Computed values

[r2SCAN meta-GGA] KLaO2 (R-3m, #166): theoretical VBM–CBM gap = 4.2 eV
[r²SCAN] CdTe, doped with 10^16.8 cm⁻³ As, grown at 1000 °C with anion share 0.27: log₁₀ of the free-hole density n_h in cm⁻³ = 17.85, acceptor depth = 0.0518 eV, log10 of the solubility limit in cm⁻³ = 20.01, supersaturation Δμ = -1.27 eV
[BEEF-vdW against the same mixture] Nd3Lu4Mg13 (P4mm, #99), compare: mixture: reaction energy for formation from competing phases with the BEEF-vdW functional = 19 meV/atom
[r2SCAN meta-GGA] IrSnSb (P2/m): theoretical density = 10.46 g/cm3, E_coh per atom = 4.55 eV per atom, DOS at the Fermi level = 0.53 per eV per atom